Calculated properties

zircon-type ZrSiO₄, selenium incorporated on the oxygen sublattice (Se_O) | DD-RSH-CAM | charge-state transition level (+3/+4) referenced to the VBM 3.11 eV | charge-state transition level (+3/+4) under the CBM 4.89 eV | charge-state transition level (0/+3) referenced to the VBM 3.12 eV | charge-state transition level (0/+3) under the CBM 4.88 eV
interstitial O in loosely packed, low-density amorphous InGaZnO₄ (5.53 g/cm³), where the defect of charge 0 is a peroxide species, each O coordinated to Ga and In, the first at 1.94 and 2.19 Å, the second at 2.02 and 2.14 Å, respectively | hybrid DFT (HSE06) (remark: a learned potential made the glass; not checked against measurements, and a related check on crystals missed; one site in one model) | charge-state transition level (−2/0) referenced to the VBM 1.28 eV